First-principles data

With r2SCAN with the RPA's correction, we obtain for a neutral N vacancy in TiV3N4 (space group Pm-3m) a RPA-corrected E_f(V_N) of 1.79 eV.
Calculations on a neutral N monovacancy (V_N) in ThTaN3 (space group Pnma) with r2SCAN with the RPA's correction yield a RPA-corrected E_f(V_N) of 2.88 eV.
Calculations on a neutral N monovacancy (V_N) in Sc5Hf3N8 (space group R-3m) with r2SCAN with the RPA's correction yield a RPA-corrected E_f(V_N) of 4.39 eV.
With r2SCAN with the RPA's correction, we obtain for a neutral N vacancy in YTi2N2 (space group Immm) a RPA-corrected E_f(V_N) of 4.29 eV.
Calculations on a neutral N vacancy in AlTi7N8 (space group Fm-3m) with r2SCAN with the RPA's correction yield a RPA-corrected E_f(V_N) of 2.80 eV.
With r2SCAN with the RPA's correction, we obtain for a neutral N monovacancy (V_N) in B1 HfN a RPA-corrected E_f(V_N) of 3.34 eV.
Calculations on a neutral N monovacancy (V_N) in CaHfN2 (space group R-3m) with r2SCAN with the RPA's correction yield a RPA-corrected E_f(V_N) of 3.68 eV.
With r2SCAN with the RPA's correction, we obtain for a neutral N monovacancy (V_N) in antiperovskite Mn3InN (space group Pm-3m) a RPA-corrected E_f(V_N) of 1.39 eV.
Calculations on a neutral N monovacancy (V_N) in Ca2ZnN2 (space group I4/mmm) with r2SCAN with the RPA's correction yield a RPA-corrected E_f(V_N) of 1.89 eV.
With r2SCAN with the RPA's correction, we obtain for a neutral N monovacancy (V_N) in LaRuSiN (space group P4/nmm) a RPA-corrected E_f(V_N) of 2.31 eV.
Calculations on a neutral N monovacancy (V_N) in LiSrN (space group P42/mmc) with r2SCAN with the RPA's correction yield a RPA-corrected E_f(V_N) of 1.89 eV.
Calculations on a neutral N monovacancy (V_N) in YZr2N2 (space group Immm) with r2SCAN with the RPA's correction yield a RPA-corrected E_f(V_N) of 4.21 eV.
Calculations on a neutral N monovacancy (V_N) in HfZrN (space group P3m1) with r2SCAN with the RPA's correction yield a RPA-corrected E_f(V_N) of 3.83 eV.